Calculated properties

r2SCAN gives Ta2NbRh3 (Pmma, #51) a ⟨q_Bader⟩(Ta) of 1.09 e, a ⟨q_Bader⟩(Nb) of 1.08 e and a ⟨q_Bader⟩(Rh) of -1.08 e.